Computed values

shorted FeCAP made of (111)-oriented Pca21 ZrO₂ and (0001)-oriented, molybdenum-terminated MoN electrodes, film: 6 cation layers, single domain, electrodes: NiAs-type MoN strained to film, interfaces: abrupt, polarization reference: cubic fluorite | RPBE on r2SCAN+rVV10 geometries (remark: not checked against measurements; the film became distorted at an interface) | normal component of the electric field within the film (negative if directed against the polarisation): -1.3 MV/cm